In7GaP3As5 [P1], neutral P-on-As antisite (site 4 of 5), 32-atom cell
functional: OFR2
theoretical gap between the highest occupied and lowest unoccupied levels: 0.179 eV